Simulation summary

| crystal | symmetry | case | method | remark | result | experiment |
|---|---|---|---|---|---|---|
| MoMgSe4 | P2/c | - | r2SCAN | - | density of states within about 0.4 eV of the Fermi level 0.360 states/eV per atom | - |
| Au4In2SnSb | I4/mmm | - | MACE-MPA-0 (machine-learned potential) | - | volume 23.9 Å³ per atom | - |
| In3Pd12W | P4/mmm | neutral palladium vacancy (V_Pd) (site 3 of 5), 32 atoms per supercell | HSE12s | - | density of states within about 0.4 eV of the Fermi level 0.279 states/eV per atom | - |
| Ca6Sb5P | P31m | - | HSE06 | - | calculated band gap 0.00 eV | - |
| PtLaAs | P63/mmc | lead substituting for arsenic (Pb_As), 1 in every 12 substituted | r2SCAN | - | density of states within about 0.4 eV of the Fermi level 0.260 states/eV per atom | - |
| γ-MoC | P-6m2 | Pt substituting for Mo, 1 in 18 | PBEsol | - | substitution energy 2.93 eV | - |
| ordered Al0.75In0.25O | Amm2 | - | HSE06 | doubtful: the cell and its end members may not have kept one structure | energy of mixing from InO and AlO in the I4/mmm structure -13.76 meV/atom | - |
| Co4Ba3Ge4 | I-43m | neutral barium vacancy (V_Ba), 33 atoms per supercell | r2SCAN | - | mean outward shift of the defect site's first shell of neighbours -0.152 Å; largest shift of a host atom 0.239 Å | - |
| Pt8PdNi7 | I4/mmm | intermediate defect pair | r2SCAN | - | density of states within about 0.4 eV of the Fermi level 1.049 states/eV per atom; spin polarisation near the Fermi level -53.60 %; net spin moment of the cell 19.56 μB; largest spin moment on one atom 1.000 μB; interaction energy of the pair (negative for attraction) 0.007 eV | - |
| Al6Cu2CoRu | P3m1 | neutral copper vacancy (V_Cu) (next to 8 Al and 3 Ru), supercell size: 40 atoms, reference: pure elements | r2SCAN | - | formation energy 1.59 eV | - |
| Hf2Si | I4/mcm | gold substituting for silicon (Au_Si), 1 in every 8 substituted | LDA | - | density of states within about 0.4 eV of the Fermi level 0.661 states/eV per atom | - |
| ordered BeIn2Si0.5Ge0.5N4 | Amm2 | - | r2SCAN+D3(BJ) | - | volume 11.9 Å³ per atom | - |
| Ga6NAs4Sb | Cm | neutral arsenic vacancy (V_As) (site 2 of 4), 36 atoms per supercell | vdW-DF3-opt2 | - | density of states within about 0.4 eV of the Fermi level 0.139 states/eV per atom | - |
| Bi3La | - | (100) surface slab, ~9 Å slab cut parallel to {110} of the tetragonal parent structure, with Mg occupying the outermost Bi sites | PBEsol | - | calculated band gap 0.00 eV | - |
| Ge-III(100) surface | - | 11.9 Å layer with hydrogen surface passivation | optB88-vdW | - | ionization energy 5.06 eV | - |
| Ti2ZnO | P21/m | neutral Ti interstitial, 32-atom cell, from the pure elements | PET-OMAD-S (machine-learned potential) | - | formation energy 2.04 eV | - |
| AuAgS2 | C2/m | neutral silver interstitial (Ag_i), supercell size: 36 atoms, reference: pure elements | HSE06 | doubtful: it includes the strain energy of another functional's geometry | formation energy 0.73 eV | - |
| SnGeSe4 | P-42c | (101) surface, 15.1 Å film | HSE06 | - | mean distance to the nearest neighbour 2.401 Å; distance between the film's outermost nuclei 14.46 Å; shortest distance between two atoms 2.345 Å | - |
| SnSc4C2Sb | P-6m2 | neutral scandium vacancy (V_Sc) (site 1 of 2), 32 atoms per supercell | LDA | - | density of states within about 0.4 eV of the Fermi level 0.378 states/eV per atom | - |
| CdF2 | P42/mnm | (110) surface, 10.8 Å film | BEEF-vdW | - | calculated band gap 2.73 eV | bulk CdF2 (Fm-3m): band gap 8.0 eV (approximate) |
| L12 Ni3Ge | Pm-3m | Sc substituting for Ni, 1 in 24 | PBEsol | - | density of states within about 0.4 eV of the Fermi level 0.586 states/eV per atom | - |
| Sc2SbSe | Pnma | - | r2SCAN+rVV10 | - | density of states within about 0.4 eV of the Fermi level 0.489 states/eV per atom | - |
| BaOsFeO6 | P312 | (11-20) surface, 7.6 Å film | r2SCAN | - | largest spin moment on one atom 3.891 μB | - |
| L12 FeNi3 | Pm-3m | - | PBEsol+DMFT | - | largest lasting moment of a d shell in the paramagnet 2.568 μB; largest instantaneous moment of a d shell 2.777 μB | - |